t-ZrO2:Nd (P42/nmc) with 6.25% Nd on the cation sublattice and 1.56% charge-compensating V_O on the O sublattice (cell and ions relaxed to zero stress, single Zr30Nd2O63 SQS cell) was studied in r2SCAN+rVV10, where its mean Bader charge of Nd equals 2.22 e, its mean Bader charge of Zr equals 2.69 e and its mean Bader charge of O equals -1.35 e.
Within r2SCAN+rVV10, Nd-doped polar orthorhombic HfO2 (Pca2₁) with Nd on 6.25% of cation sites and charge-compensating vacancies on 1.56% of O sites ((111) layer biaxially strained by -2%, one Hf30Nd2O63 quasirandom cell, no configurational averaging) is found to have a mean Bader charge of Nd of 2.21 e, a mean Bader charge of Hf of 2.72 e and a mean Bader charge of O of -1.37 e.